{"compound": "Se₂Te₄Ti₃", "space_group": "P3m1", "system": "Cl_Se (site 1 of 2), 1 of 8 replaced", "method": "PBE+D3(BJ)", "ΔE_sub [eV]": -0.5}
{"compound": "Ge₅Si", "space_group": "I4̄m2", "system": "As_Si, 1 of 5 replaced", "method": "DFT (PBE)", "remark": "doubtful", "ΔE_sub [eV]": 0.3}
{"compound": "zinc-blende silicon carbide", "system": "Sb_Si, 1 of 16 replaced", "method": "DFT (PBEsol)", "remark": "doubtful", "ΔE_sub [eV]": 3.8}
{"compound": "TaNbP4", "space_group": "Cm", "system": "Sn substituting for Nb, 1 in 6", "method": "DFT (r2SCAN)", "ΔE_sub [eV]": 4.6}